rhombohedral Sn6H12N3OP in R3m, no. 160 by MACE-MPA-0+D3(BJ) (machine-learned potential) (remark: without LO-TO splitting) => maximum zone-center phonon frequency (no LO-TO splitting) 1862 1/cm
cubic Ca6Mg2N in Fm-3m, no. 225 by r²SCAN+rVV10 => density of states N(E) averaged over approximately EF ± 0.2 eV 0.795 states/eV per atom
trigonal BaAlGeH in P3m1, no. 156, ε = +1.5% along [0001], all other strain components zero by DFT (LDA) => CBM effective mass 0.25 m0
Fe2CoPt3Ni2 in R3m by DFT-r2SCAN => magnetic moment per atom 1.27 μ_B/atom